Simulation summary

| compound | system | functional | remark | reaction barrier with respect to the adsorbed reactant [eV] | energy of the transition state relative to the isolated reactants [eV] | overall activation energy, taken as the largest climb from any state to a later one [eV] |
|---|---|---|---|---|---|---|
| clean RuAl(110) surface | etch step CCl4(g) → CCl3 (on 1 Ru) + Cl (on 1 Ru), where the CCl3 is held only through its Cl, with no bond from its C to the surface (CCl4 breaking its C-Cl bond), 1.00 nm² cell | RPBE//r2SCAN+rVV10 | not checked against measurements; its electronic state is in doubt; r2SCAN+rVV10's magnetism here may be an artefact | 0.09 | -0.10 | 0.10 |